DFT results

Within PBEsol, neutral antisite Mo on the Pt sublattice ($\mathrm{Mo_{Pt}}$) (site 3 of 5) in MoFePt$_{14}$ (P4/mmm) (32 atoms/cell) (remark: doubtful) is found to have a net μ$_{spin}$ per cell of 8.73 μ_B.
Neutral antisite Ag on the Au sublattice ($\mathrm{Ag_{Au}}$) in AuAg$_{2}$Sn (P4/mmm) (32 atoms/cell) was studied in vdW-DF-cx, where its near-Fermi-level density of states (DOS, window half-width ≈ 0.4 eV) equals 0.302 states/eV per atom.
A neutral O vacancy (1-fold site) in CdVO3 (Pnma) (40-atom cell) was studied in HLE16, where its net μ$_{spin}$ per cell equals 9.998 μ_B and its maximum local spin moment equals 2.122 μ_B.
Within WC, the Pt$_{2}$AuAg$_{8}$(100) surface (C2/m) (d$_{slab}$ = 21.0 Å) (remark: doubtful: it includes the strain energy of another functional's geometry) is found to have a specific surface energy of 1.8 J/m2.
the V$_{9}$W(100) surface (P2$_{1}$/m) (d$_{slab}$ = 14.0 Å) was studied in HSE06, where its computed VBM–CBM gap equals 0.0 eV.
Pb$_{7}$Se$_{6}$Te (C2/m) was studied in LDA, where its computed direct band gap equals 0.360 eV.
the B2 RhGa(110) surface (d$_{slab}$ = 6.4 Å) was studied in r2SCAN, where its work function equals 4.8 eV.
orthorhombic CaVO$_{3}$ (Pnma) was studied in PBEsol, where its near-Fermi-level density of states (DOS, window half-width ≈ 0.4 eV) equals 0.396 states/eV per atom.
the In$_{4}$GaTe$_{4}$Se(100) surface (Imm2) (d$_{slab}$ = 6.4 Å) was studied in PET-OMAD-S (machine-learned potential), where its specific surface energy equals 0.4 J/m2.
The (110) surface of Ta3In (P4/mmm) (4.8 Å film) was studied in r2SCAN, where its computed VBM–CBM gap equals 0.0 eV.
Within r2SCAN, a neutral Pd vacancy (next to 4 Au, 4 In and 6 Pd) in Pd5AuIn4 (P4/mmm) (40-atom cell, from the pure elements) is found to have a defect formation enthalpy ΔH$_{f}$ of 0.9 eV.
A neutral Al vacancy (site 3 of 3) in CoAg3Al3 (R3m) (28-atom cell, from the pure elements) was studied in r2SCAN (remark: doubtful), where its defect formation enthalpy ΔH$_{f}$ equals 0.8 eV.